Calculated properties

According to r2SCAN+rVV10, the BaAu₂Zn₂ (113) surface (P4/nmm) has a surface energy of 0.91 J/m².

According to DFT (r2SCAN), the La₂InTe (001) surface (P4/mmm) has a surface energy of 0.55 J/m².

At the r2SCAN+rVV10 level, the (100) surface of Ga4Bi3As (P-43m) shows a surface energy of 0.64 J/m².

According to DFT-LDA, the Hf₃Ni₂Si₃ (001) surface (Cmcm) (nonmagnetic calculation) has a surface energy of 2.51 J/m².

According to DFT (r2SCAN), the AgCd₂InSe₄ (102) surface (I4̄2m) has a surface energy of 0.38 J/m².

At the DFT (r2SCAN) level, the LuPdIn (202̄1) surface (P6̄2m) shows a surface energy of 1.25 J/m².

According to DFT (r2SCAN), the (010) surface of Hf3MoZn2 (Cmmm) has a surface energy of 1.97 J/m².

At the DFT (r2SCAN) level, the La₂Ni (201̄) surface (C2/m) shows a surface energy of 0.55 J/m².

According to DFT (r2SCAN), the CdSiAsP (011) surface (I2₁2₁2₁) has a surface energy of 0.77 J/m².

According to DFT (r2SCAN), the HoPO₄ (100) surface (I4₁/amd) has a surface energy of 0.80 J/m².

At the DFT (r2SCAN) level, the LaPdIn₂ (170) surface (Cmcm) shows a surface energy of 0.90 J/m².

According to DFT (r2SCAN), the Cu₂GeSe₂S (010) surface (Imm2) has a surface energy of 0.29 J/m².

According to r2SCAN+rVV10, the ordered Ga₀.₅Al₀.₅Sb (112̄6) surface (R3m) has a surface energy of 0.81 J/m².

At the r2SCAN+rVV10 level, the NaLuO₂ (0001) surface (R3̄m) shows a surface energy of 1.15 J/m².

At the DFT (r2SCAN) level, the Na₁₅Ge₄ (100) surface (I4̄3d) shows a surface energy of 0.38 J/m².

According to DFT (r2SCAN), the YScMn₃FeGe₄ (013) surface (Pmm2) has a surface energy of 1.04 J/m².

According to DFT (r2SCAN), the (010) surface of ThCo (Cmcm) (no spin) has a surface energy of 0.97 J/m².

According to DFT (r2SCAN), the Cu₅Ge₂Se₇ (111̄) surface (C2) has a surface energy of 0.48 J/m².

According to DFT (r2SCAN), the (011) surface of δ′-SrSiO3 (P21/c) has a surface energy of 0.93 J/m².

At the r2SCAN+rVV10 level, the NiTiTe₂ (010) surface (Cmce) (nonmagnetic calculation) shows a surface energy of 0.19 J/m².

According to DFT (r2SCAN), the (100) surface of LaAu2Ga2 (P4/nmm) has a surface energy of 1.10 J/m².

At the DFT (r2SCAN) level, the (102) surface of LaSiO (P4/nmm) (remark: perhaps lowered by a distortion) shows a surface energy of 0.23 J/m².

According to r2SCAN+rVV10, the (001) surface of Pb23GeO24 (Amm2) has a surface energy of 0.20 J/m².

At the DFT (r2SCAN) level, the Sr₂₃Hf₄SnO₃₂ (110) surface (Cmmm) shows a surface energy of 0.58 J/m².

According to DFT (r2SCAN), the (011) surface of CdSnGeAsP (P1) has a surface energy of 0.50 J/m².

According to DFT (r2SCAN), the Mo₂AlC MAX phase (202̄1) surface has a surface energy of 2.08 J/m².

According to DFT (r2SCAN), the (001) surface of Sr7PbTa16O48 (Cm) has a surface energy of 1.27 J/m².

At the DFT (r2SCAN) level, the K₈Ag₈Bi₇ScCl₄₀ (112) surface (P1̄) shows a surface energy of 0.12 J/m².

At the DFT (r2SCAN) level, the Nb₃S₄ (101̄0) surface (P6₃/m) shows a surface energy of 0.80 J/m².

At the DFT (r2SCAN) level, the (11-20) surface of Ti2Rh3Cu (P-3m1) shows a surface energy of 2.21 J/m².

At the vdW-DF3-opt2 level, the hexagonal Sb₂Te (0001) surface shows a surface energy of 0.25 J/m².

According to r2SCAN+rVV10, the (110) surface of GeSb3S6 (Cmc21) has a surface energy of 0.26 J/m².